Simulation summary

We ran optB88-vdW//r2SCAN+rVV10 on the reaction O-[C4H12NSi]* + Hf(NMe2)4 → O-Hf(NMe2)3* + [C4H12NSi]NMe2 (Hf(NMe2)4 = tetrakis(dimethylamido)hafnium) at a full inhibitor layer of bis(dimethylamino)dimethylsilane (bound by SiMe2(NMe2)2 + H* → SiC4H12N* + C2H7N; 0.7 per nm²) on SiOCH, modeled as methylated amorphous SiO2 with 2.8 Si-CH3 and 1.4 OH per nm² (1.45 nm² of surface per supercell) (remark: not checked against measurements; one patch of a glass that a learned potential made; the slab may have a lower form) and found that its energy of the transition state with respect to the separated reactants is 1.07 eV, its E_a from the adsorbed state is 2.20 eV, its ΔE, separated reactants → adsorbed products is -0.90 eV and its ΔE_rxn (separated reactants → separated products) is -0.51 eV.